crystal	symmetry	system	functional	result	measured
GaHO2	R3m	-	HSE06 hybrid DFT	calculated direct gap E_g,dir 5.787 eV	GaHO2 (α, orthorhombic, Pnma): optical gap 5.27 eV (direct allowed, sol-gel film on quartz annealed at 300 C, UV-VIS absorption)
KNO3	R32	-	GLLB-SC	calculated direct gap E_g,dir 6.014 eV	-
AgCu2PS4	I-42m	-	r2SCAN+D4	calculated direct gap E_g,dir 1.754 eV	-
As2STe2	R-3m	at 4 GPa	TASK	calculated direct gap E_g,dir 0.424 eV	-
BeTe	F-43m	-	DD-PBE0	calculated direct gap E_g,dir 4.444 eV	smallest direct gap 4.2 eV
Se4SnZn2	I-4	at 3 GPa	DD-RSH-CAM	calculated direct gap E_g,dir 2.104 eV	-
Cu2MgSe2SiTe2	Fmm2	-	evGW@r2SCAN	calculated direct gap E_g,dir 1.379 eV	-
CSe	Pnma	-	r2SCAN+rVV10	calculated direct gap E_g,dir 2.670 eV	-
CaCs2O2	P-3m1	-	HSE06 hybrid DFT	calculated direct gap E_g,dir 2.454 eV	-
Ba5OSSb2	P4/mmm	-	WC	calculated direct gap E_g,dir 0.511 eV	-
Ga2O4Sr	P2_1/m	keeping the SrIn2O4 lattice	r2SCAN0	calculated direct gap E_g,dir 4.760 eV	-
scheelite O4SrW	I4_1/a	uniaxially strained by +1.5% along [110]	HISS	calculated direct gap E_g,dir 6.822 eV	-
AsCdSbSr2	Cmc2_1	+1% biaxial strain parallel to (010)	SCAN	calculated direct gap E_g,dir 0.605 eV	-
As4B4InN	R3m	+2.4% biaxial strain parallel to (10-10), zero out-of-plane strain	PBE0	calculated direct gap E_g,dir 1.330 eV; E_strain 17.51 meV/atom; average in-plane stress (σ_xx + σ_yy)/2 (tensile > 0) 7.865 GPa	-
BeO4Zn3	P-4m2	-	HSE06 hybrid DFT	calculated direct gap E_g,dir 3.048 eV	-
MgO6TeTi	P312	-	r2SCAN meta-GGA	calculated direct gap E_g,dir 2.976 eV	-